PrMn2Si2 in I4/mmm by DFT (r2SCAN) → shear modulus of elasticity 69 GPa, elastic modulus 164 GPa
tetragonal inverse Heusler Mn2RhSn, (001) slab by DFT (r2SCAN) → surface energy γ 1.40 J/m²
CrTiO4 in I41md by r2SCANh → heat of formation -2.69 eV/atom
Mg2In in P-62m, (21-31) slab by DFT (r2SCAN) → surface energy γ 0.70 J/m²
PdAsS in P213 by PBEsol+DMFT at 600 K with a fixed double counting → smaller of the magnetic-ion shares of the valence and conduction band edge states in DMFT, taken as 0 when no gap exists or a wide band sets it 0.00 %
Li2SbF5 in Cm by the RPA on the volume (on r2SCAN's orbitals) → RPA equilibrium volume 13.80 Å³ per atom
In2SiTe in I-42d by hybrid DFT (HSE06) → theoretical bandgap energy 1.02 eV
BaFe2H6 in P6/mmm by DFT (r2SCAN) (remark: the magnetic order is undecided) → largest site-resolved magnetic moment 2.26 μ_B
FeAlSi in Fddd by DFT (r2SCAN) → shear modulus of elasticity 78 GPa, elastic modulus 197 GPa
CaPrNi2O6 in P21/m, (10-1) surface by DFT (r2SCAN) → surface energy γ 1.47 J/m²
Fe2Al3 in I4/mmm by DFT (r2SCAN) → E(lowest collinear) − E(spin spiral) 0.0 meV per magnetic atom, angle away from parallel or antiparallel alignment for the spiral's nearest rotating spins 0.00 degrees, spin-spiral rotation angle per unit length 0 ° per nm
Pd3B in Pnma by DFT (r2SCAN) → bulk modulus 192 GPa
V3Si2O8 in P21/c by hybrid DFT (HSE06) → largest site-resolved magnetic moment 2.22 μ_B, volume magnetization μ_0M 0.00 T, ferromagnetic stabilization energy relative to the lowest competing magnetic order -14 meV per magnetic atom
Li2B2Se5 in C2/c by r2SCAN+rVV10 → shear modulus of elasticity 33 GPa, elastic modulus 82 GPa
ZrFeCo in Imma by DFT (r2SCAN) → calculated density 7.89 g/cc, ΔE vs. competing phases 47 meV per atom, cohesive energy per atom 5.24 eV/atom, total density of states (TDOS) at E_F 0.73 per eV per atom
α-cristobalite GeO2 in P41212 by hybrid DFT (HSE06) → theoretical E_g^dir 5.45 eV; vs observed: GeO2 (rutile, P42/mnm): band gap 4.68 eV
Ni12Pt3Al in P4/mmm by DFT (r2SCAN) → bulk modulus 214 GPa
Ruddlesden–Popper Sr3V2O7 by DFT (r2SCAN) → heat of formation -3.06 eV/atom
Ta2NbRe in Fm-3m by DFT (r2SCAN) → net magnetic moment μ 0.00 μB per atom
TiBe in Pm-3m, (310) slab by DFT (PBEsol) → surface energy γ 2.87 J/m²
V4GaC2 in Cmcm by DFT (r2SCAN) → volume per atom 11.2 Å³ per atom
BaVN2 in Cmce by DFT (r2SCAN) → heat of formation -1.29 eV/atom
Li5Mn6O12 in P1 by hybrid DFT (HSE06) → HSE06 Young's modulus 150 GPa, shear modulus calculated with the HSE06 hybrid functional 60 GPa, HSE06 bulk modulus 101 GPa, specific modulus of elasticity 35.5 GPa cm³/g
L12 Mn3Ge by DFT (r2SCAN) → shear modulus of elasticity 67 GPa, elastic modulus 160 GPa